First-principles data

- I-for-Se substitution in a freestanding 2H-phase WSe2 monolayer: HSE (remark: such sites, shapes and spins missed their lab check) distance from the I atom to its nearest neighbour, W (charge -1) 2.96 Å, Bader charge of the I atom (charge -1) -0.36 e